How well do first-principles methods describe low-cristobalite AlPO4 (C2221)?

Density
- calculated, r²SCAN+U: 2.3 g/cm³
- calculated, HSE: 2.14 g/cm³
- calculated, GGA-PBE: 2.14 g/cm³
- calculated, r²SCAN0: 2.27 g/cm³
- calculated, LDA: 2.359 g/cm³
- calculated, GGA-PBEsol: 2.203 g/cm³
- calculated, r²SCAN: 2.3 g/cm³
- expt.: 2.28 g/cm³ (orthorhombic (pseudotetragonal), calculated from X-ray cell)